AM05 run on orthorhombic GeNi₂Si (100) [Pmn2₁], 5.1 Å thin film (remark: doubtful: it includes the strain energy of another functional's geometry) finished: specific surface energy = 1.93 J/m2
optB88-vdW run on trigonal LiSbTe₂ (10-10) [P-3m1], 11.1 Å thin film finished: specific surface energy = 0.44 J/m2
DFT-r2SCAN run on PdNiSi [Amm2], (010) surface, 5.6 Å film (remark: doubtful: it includes the strain energy of another functional's geometry) finished: specific surface energy = 1.61 J/m2
DFT-PBEsol run on tetragonal CMo₂NTa₂ (100) [I-4m2], 4.3 Å thin film finished: specific surface energy = 2.32 J/m2